First-principles data

| Formula | Space group | Theory | Calculated band gap [eV] |
|---|---|---|---|
| Hf2TaV3N6 | R32 | DFT (PBEsol) | 0.0 |